First-principles data

r²SCAN+rVV10 predicts that a shorted PbTiO3-based FeCAP (P4mm phase, (001) orientation) with Cu(001) electrodes (17 cation planes thick, ending in TiO2, fcc Cu strained to fit the film, abrupt single-domain model) (remark: not checked against measurements; the electrode is strained by up to 8.7%) has a strain normal to the interface at the film's mid-thickness, taking bulk with the same in-plane lattice as zero of -2.7 %.
r²SCAN+rVV10 gives a shorted capacitor of tetragonal (P4mm) PbTiO3 (001) on SrO-ended SrRuO3(001) and under SrO-ended SrMoO3(001) (17 cation planes thick, ending in TiO2, cubic perovskite SrRuO3 and cubic perovskite SrMoO3 strained to fit the film, abrupt single-domain model, polarized away from the top interface) (remark: not checked against measurements) a strain normal to the interface at the film's mid-thickness, taking bulk with the same in-plane lattice as zero of -2.3 % and an average out-of-plane polar displacement of cations relative to anions in the bulk of 0.41 Å.